{"formula": "beta-Ga2O3", "sg": "C2/m", "case": "Sn on Ga's site next to a vacancy of Ga, charge 0, spin 1, on the Ga site with 4 O at a mean 1.84 Å and the Ga site with 4 O at a mean 1.84 Å, about C2h symmetry, nucleus: Ga with 4 O at 1.82 to 1.86 Å, 4.28 Å from the atom with the most spin, mean of 2 alike", "xc": "DD-PBE0 on HSE06 geometries", "remark": "the isotropic part lacks core polarization", "isotropic ⁶⁹Ga hyperfine coupling a [MHz]": -2.02, "axial ⁶⁹Ga hyperfine coupling b (A∥ = a + 2b) [MHz]": 0.13}